Calculations on 2H-lead iodide in #164 with HSE06@PBE yield a computed direct gap E_g,dir of 2.792 eV. Experimentally, it has a band gap of 2.3 eV.